First-principles data

crystal & symmetry & system & method & result & experiment \\
\hline
monoclinic NaCuMgSiS$_{4}$ & Pc & - & DFT (r2SCAN) & static dielectric constant 7 & - \\
hexagonal MgHf$_{3}$B$_{8}$ & P6/mmm & - & phonons alone in r²SCAN, at 300 K & mean free path of electrons at 300 K in r2SCAN 37.2 nm & - \\
orthorhombic Cs$_{2}$MnO$_{4}$ & Pnma & temperature: 300 & Boltzmann equation in r²SCAN+U & mean width of the phonons, as a share of their frequency, at 300 K by the Boltzmann equation in r2SCAN+U 35.44 % & - \\
rhombohedral LiBa$_{3}$CeMgCd$_{4}$As$_{7}$ & R3m & - & DFT (r2SCAN) & formation energy -1.0 eV/atom & - \\
cubic Sr$_{2}$AlWO$_{6}$ & Fm$\bar{3}$m & - & r²SCAN+rVV10, from the Fermi surface & mean plasma frequency 2.19 eV & - \\
rhombohedral Ti$_{7}$Si$_{4}$N$_{13}$ & R$\bar{3}$m & - & DFT (r2SCAN) & shear modulus 95 GPa; Young's modulus 225 GPa & - \\
LiNbO3-type ZnSnO3 & R3c & temperature: 300, bands: hse06, carriers: electrons, doping: 19 & phonons at Γ and the response to a field (r²SCAN) & static permittivity, as AMSET was given it 15.8; polar phonon's effective energy 58 meV & - \\
trigonal Cs$_{2}$Sr$_{2}$SbAsO$_{6}$ & P3 & - & G0W0 with spin-orbit coupling & theoretical band gap 5.4 eV & - \\
(101) orthorhombic CrFeB$_{4}$ surface & Pmmn & - & DFT (r2SCAN) & work function 4.3 eV & - \\
hexagonal Ti$_{5}$HgB$_{8}$ & P$\bar{6}$m2 & - & DFT (r2SCAN) & resistivity at 300 K 20 μΩ cm & - \\
hexagonal La$_{3}$IrBe$_{3}$B$_{2}$ & P$\bar{6}$2m & - & DFT (r2SCAN) & magnetic moment 0.1 μB/atom & - \\
(010) orthorhombic LuS$_{2}$ surface & Pnma & - & r²SCAN+rVV10 & surface energy 0.8 J/m2 & - \\
(0001) hexagonal Ti$_{3}$Si surface & P6$_{3}$/mmc & - & DFT (r2SCAN) & work function 4.3 eV & - \\
orthorhombic CaDy$_{2}$Ta$_{2}$WN$_{6}$ & Cmcm & - & DFT (r2SCAN) & shear modulus 177 GPa; Young's modulus 434 GPa & - \\
MgSc(CN2)N & R3m & - & r²SCAN, of the electrons alone, at long wavelengths & birefringence 0.233; refractive index 2.200 & - \\
corundum-type Ti$_{2}$O$_{3}$ & R$\bar{3}$c & - & DFT (r2SCAN) & bulk modulus 231 GPa & bulk modulus 207.29 GPa (α-Al2O3 type, 300 K, adiabatic, Hill average of single-crystal constants, ultrasonic pulse) \\
Ba15O14 & R-3m & - & DFT (r2SCAN) & width of the hyperbolic range of photon energy 0.00 eV; chroma C* 10; lightness L* 39; redness a* 3; yellowness b* -10; least plasma energy over polarisations 0.66 eV & - \\
BaCaMgTe3 & Pnma & - & evGW0 from r²SCAN & least direct gap by evGW0 3.23 eV & - \\
cubic MgAl$_{2}$ & Fd$\bar{3}$m & - & DFT (r2SCAN) & volume 18 Å³/atom & - \\
antiperovskite Lu$_{3}$InN & - & - & DFT (r2SCAN) & bulk modulus 104 GPa & - \\
BaSrZnGe & F-43m & - & DFT (r2SCAN) & bulk modulus 32 GPa & - \\
hexagonal HgCd$_{2}$ & P6$_{3}$/mmc & - & r²SCAN+rVV10 & formation energy 0.0 eV/atom & - \\
orthorhombic Zn$_{2}$Be$_{3}$Si$_{5}$N$_{10}$ & Pna2$_{1}$ & - & hybrid DFT (HSE06) & theoretical least direct gap 6.29 eV; density 4.00 g/cm³ & - \\
tetragonal Ga$_{4}$Bi$_{3}$As & I$\bar{4}$2m & - & DFT (r2SCAN) & formation energy -0.1 eV/atom & - \\